Within r2SCAN, Ca4Pt3Cu (Pmm2) is found to have a L* (CIELAB colour) of 74, a CIELAB a* of 2, a color parameter b* of -1 and a C* of 2.
Within r2SCAN, Mg2CoNi2Zn5 (P4/mbm) is found to have an occupation n_3d per Co atom of 7.9, a cobalt 3d band centre (filled states only, Fermi level at zero) of -2.50 eV, an occupation n_3d per Ni atom of 9.1, a nickel 3d band centre (filled states only, Fermi level at zero) of -1.91 eV, an occupation n_3d per Zn atom of 10 and a zinc 3d band centre (filled states only, Fermi level at zero) of -7.63 eV.
ordered AuSe0.5S0.5 (Cm) was studied in r2SCAN+rVV10, where its second-order elastic constant C44 equals 19.0 GPa, its second-order elastic constant C55 equals 17.2 GPa, its second-order elastic constant C66 equals 4.9 GPa, its second-order elastic constant C15 equals -11.4 GPa, its second-order elastic constant C25 equals 5.7 GPa and its second-order elastic constant C35 equals -6.3 GPa.
Ag2Pt3Se8 (C2/m) was studied in r2SCAN, where its cell volume per atom equals 22.9 Å³/atom.
Ba4Ge2Te5Se3 (P1) was studied in r2SCAN+rVV10, where its second-order elastic constant C24 equals -11.8 GPa, its second-order elastic constant C25 equals 0.2 GPa, its second-order elastic constant C26 equals 0.8 GPa, its second-order elastic constant C34 equals 8.1 GPa, its second-order elastic constant C35 equals 0.5 GPa and its second-order elastic constant C36 equals 0.6 GPa.
Within r2SCAN, Dy2Tl (Pmmn) (remark: 4f moments left out) is found to have a d ln μ/d ln V of the magnetic moment μ of 0.11 and a B of 58.7 GPa.
La2Ni4AgSn3 (P-4m2) was studied in r2SCAN, where its formation enthalpy equals -0.46 eV/atom.
Pt4B3 (C2/c) was studied in r2SCAN, where its second-order elastic constant C11 equals 277 GPa, its second-order elastic constant C12 equals 205 GPa, its second-order elastic constant C13 equals 201 GPa, its second-order elastic constant C22 equals 393 GPa, its second-order elastic constant C23 equals 161 GPa and its second-order elastic constant C33 equals 315 GPa.
Sr2PdBi2 (C2/m) was studied in r2SCAN+rVV10, where its average partial charge on strontium by Bader partitioning equals 1.36 e, its average partial charge on palladium by Bader partitioning equals -0.85 e and its average partial charge on bismuth by Bader partitioning equals -0.93 e.
Within r2SCAN + spin-orbit coupling, Ba2LuTaO6 (Fm-3m) is found to have a valence-band spin-splitting energy of 0.00 meV, a k-linear spin-splitting coefficient of the valence band of 0.00 eV Å, a split-off gap in the conduction band of 0.29 eV, an energy separation of the spin-split conduction bands of 0.00 meV and a coefficient α of the linear-in-k spin splitting in the conduction band of 0.00 eV Å.
YSc2Pt9 (P4/mmm) was studied in r2SCAN, where its electronic density of states at the Fermi level N(EF) equals 0.74 per eV per atom.
Within r2SCAN+rVV10 shifted to the HSE06 gap, KAgPS3 (C2/m) is found to have a calculated absorption edge offset above Eg of 0.07 eV, a threshold energy for direct absorption of 10 per micrometer of 3.76 eV, a direct optical absorption coefficient α at λ = 589 nm of 0.00 per μm and a limiting efficiency of a 0.5-micrometre-thick solar cell based on the direct absorption spectrum of 9.3 %.
CoMnCr4S8 (F-43m) was studied in r2SCAN, where its first-order pressure coefficient of the electronic gap equals -17.3 meV/GPa, its calculated change in band gap per unit volumetric strain equals 1.57 eV, its calculated volume deformation potential of the minimum direct band gap equals 2.54 eV, its d ln μ/d ln V of the magnetic moment μ equals 0.38 and its B equals 90.7 GPa.
CaCuCrS3 (P2_1/m) was studied in r2SCAN, where its bulk-to-shear modulus ratio equals 1.84, its longitudinal speed of sound equals 5.61 km/s, its shear-wave speed cs equals 3.15 km/s, its Debye velocity equals 3.51 km/s, its T_Debye equals 399 K and its minimum lattice thermal conductivity κ_min equals 0.97 W/(m K).
Within r2SCAN+rVV10, Bi3In5S12 (Ia-3d) is found to have a calculated E_gap of 2.25 eV.
Within r2SCAN, HoFe5P3 (Pnma) is found to have a net magnetic moment excluding 4f moments of 0.00 μB per formula unit.